Calculated properties

InAl3(100) surface (No. 139), slab thickness = 10.5 Å by DFT-PBE => density of states within about 0.2 eV of the Fermi level 0.466 states/eV per atom